Q: What does r2SCAN give for Ti8InPbSn2 (space group Imm2)?
A: The crystal density is 7.074 g/cm3, the mean nearest-neighbour distance is 2.758 Å, the cell length a is 4.750 Å, the lattice parameter b is 11.33 Å, the length of lattice vector c is 8.223 Å and the average nearest-neighbor distance around Pb (CN = 11) is 2.962 Å.

Task: estimate the r2SCAN result for La2PtAuGe4 (space group P-1).
Answer: crystal density 9.188 g/cm3, mean nearest-neighbour distance 2.697 Å, cell length a 6.308 Å, lattice parameter b 6.309 Å, length of lattice vector c 9.005 Å and average nearest-neighbor distance around Pt (CN = 5) 2.509 Å

Task: estimate the HSE06 result for CaO4Y2 (space group Fd-3m, No. 227).
Answer: crystal density 4.247 g/cm3, mean nearest-neighbour distance 2.279 Å, cell length a 9.589 Å and average nearest-neighbor distance around Ca (CN = 4) 2.298 Å

Q: What does r2SCAN give for HfO4Ti3Zr4 (space group P3m1, No. 156)?
A: The crystal density is 7.148 g/cm3, the mean nearest-neighbour distance is 2.228 Å, the cell length a is 6.294 Å, the length of lattice vector c is 5.085 Å, the average nearest-neighbor distance around Hf (CN = 3) is 2.248 Å and the average nearest-neighbor distance around Ti (CN = 3) is 2.186 Å.

Task: estimate the r2SCAN result for Ti2Cd (space group C2/m).
Answer: crystal density 6.320 g/cm3, mean nearest-neighbour distance 2.821 Å and average nearest-neighbor distance around Cd (CN = 12) 3.033 Å

Q: What does HSE06 give for Br3IMgRb2 (space group C2/m, No. 12)?
A: The crystal density is 3.494 g/cm3, the mean nearest-neighbour distance is 2.912 Å and the average nearest-neighbor distance around I (CN = 2) is 2.895 Å.

Task: estimate the r2SCAN result for Cu4GaInZr10 (space group Cmmm, No. 65).
Answer: crystal density 7.268 g/cm3, mean nearest-neighbour distance 2.879 Å, cell length a 6.125 Å, lattice parameter b 16.46 Å, length of lattice vector c 6.122 Å and average nearest-neighbor distance around In (CN = 12) 3.114 Å

Q: What does r2SCAN give for AgHg2InSe4 (space group I-42m, No. 121)?
A: The crystal density is 6.756 g/cm3, the mean nearest-neighbour distance is 2.635 Å, the cell length a is 6.170 Å, the length of lattice vector c is 12.14 Å and the average nearest-neighbor distance around Se (CN = 4) is 2.657 Å.

Task: estimate the PBEsol result for KLi2Sb (space group Pmmn, No. 59).
Answer: crystal density 2.703 g/cm3, mean nearest-neighbour distance 2.965 Å, cell length a 4.752 Å, lattice parameter b 6.998 Å, length of lattice vector c 6.456 Å and average nearest-neighbor distance around Sb (CN = 6) 2.795 Å

Task: estimate the r2SCAN result for AgNbS2Se (space group Cmc2_1, No. 36).
Answer: crystal density 5.927 g/cm3, mean nearest-neighbour distance 2.529 Å, cell length a 3.445 Å, lattice parameter b 14.04 Å and length of lattice vector c 7.965 Å

Q: What does r2SCAN give for AsPSrTl2 (space group P1, No. 1)?
A: The crystal density is 6.878 g/cm3, the mean nearest-neighbour distance is 2.808 Å, the cell length a is 7.453 Å, the lattice parameter b is 7.453 Å, the length of lattice vector c is 9.402 Å and the average nearest-neighbor distance around As (CN = 3) is 2.788 Å.

Task: estimate the PBEsol result for B4CrFeNb4 (space group P4/m, No. 83).
Answer: crystal density 7.791 g/cm3, mean nearest-neighbour distance 2.155 Å, cell length a 5.865 Å, length of lattice vector c 3.239 Å, average nearest-neighbor distance around Fe (CN = 4) 2.390 Å and average nearest-neighbor distance around Cr (CN = 4) 2.362 Å

Task: estimate the r2SCAN result for AgPb4 (space group Ccce, No. 68).
Answer: crystal density 10.64 g/cm3, mean nearest-neighbour distance 2.977 Å, cell length a 6.876 Å, lattice parameter b 12.04 Å, length of lattice vector c 7.062 Å and average nearest-neighbor distance around Ag (CN = 8) 3.009 Å

Q: What does r2SCAN give for AgCu3Ge2S6 (space group P1, No. 1)?
A: The crystal density is 4.579 g/cm3, the mean nearest-neighbour distance is 2.262 Å, the cell length a is 6.534 Å, the lattice parameter b is 6.540 Å, the length of lattice vector c is 6.589 Å and the average nearest-neighbor distance around Cu (CN = 4) is 2.292 Å.

Q: What does r2SCAN give for SiSn3Ti6Zr (space group R3m, No. 160)?
A: The crystal density is 6.248 g/cm3, the mean nearest-neighbour distance is 2.742 Å, the cell length a is 5.647 Å, the length of lattice vector c is 22.02 Å, the average nearest-neighbor distance around Sn (CN = 10) is 2.980 Å and the average nearest-neighbor distance around Si (CN = 10) is 2.772 Å.

Task: estimate the r2SCAN result for F4InK3 (space group R3m, No. 160).
Answer: crystal density 3.247 g/cm3, mean nearest-neighbour distance 2.468 Å, cell length a 7.695 Å, length of lattice vector c 9.218 Å and average nearest-neighbor distance around K (CN = 6) 2.737 Å

Q: What does r2SCAN give for C6CrNb2V3W2 (space group Pm, No. 6)?
A: The crystal density is 9.263 g/cm3, the mean nearest-neighbour distance is 2.066 Å, the cell length a is 5.164 Å, the lattice parameter b is 2.977 Å, the length of lattice vector c is 9.824 Å and the β (conventional cell) is 99.71 °.

Q: What does r2SCAN give for Hg2Mg3SSeTe3 (space group Pm, No. 6)?
A: The crystal density is 5.216 g/cm3, the mean nearest-neighbour distance is 2.642 Å, the cell length a is 7.687 Å, the lattice parameter b is 4.448 Å, the length of lattice vector c is 18.20 Å and the β (conventional cell) is 97.97 °.

Task: estimate the HSE06+D3 result for LaSc3H4I8 (space group Imm2).
Answer: crystal density 5.220 g/cm3, mean nearest-neighbour distance 2.593 Å, cell length a 3.892 Å, lattice parameter b 31.26 Å, length of lattice vector c 6.761 Å and average nearest-neighbor distance around La (CN = 3) 2.375 Å

Q: What does r2SCAN give for C4FeLuMn3Sc (space group C2, No. 5)?
A: The crystal density is 7.555 g/cm3, the mean nearest-neighbour distance is 1.986 Å, the cell length a is 6.137 Å, the lattice parameter b is 8.645 Å, the length of lattice vector c is 5.072 Å and the β (conventional cell) is 127.0 °.

Q: What does r2SCAN give for Cd4SSe2Te (space group Pm, No. 6)?
A: The crystal density is 5.404 g/cm3, the mean nearest-neighbour distance is 2.627 Å, the average nearest-neighbor distance around S (CN = 4) is 2.571 Å and the average nearest-neighbor distance around Te (CN = 4) is 2.806 Å.

Task: estimate the r2SCAN result for Ba3As2O2Se6 (space group P-3m1).
Answer: crystal density 4.662 g/cm3, mean nearest-neighbour distance 2.226 Å, cell length a 7.359 Å, length of lattice vector c 8.109 Å and average nearest-neighbor distance for arsenic atoms 1.689 Å

Q: What does PBEsol give for TiCrCo10 (space group P1) (remark: doubtful)?
A: The crystal density is 8.982 g/cm3, the mean nearest-neighbour distance is 2.410 Å, the cell length a is 4.698 Å, the lattice parameter b is 4.979 Å, the length of lattice vector c is 6.345 Å and the average nearest-neighbor distance around Cr (CN = 12) is 2.475 Å.

Task: estimate the r2SCAN result for B2LuO6Sc (space group R-3, No. 148).
Answer: crystal density 5.276 g/cm3, mean nearest-neighbour distance 1.538 Å, cell length a 4.838 Å, length of lattice vector c 15.72 Å, average nearest-neighbor distance around Lu (CN = 6) 2.240 Å and average nearest-neighbor distance around Sc (CN = 6) 2.121 Å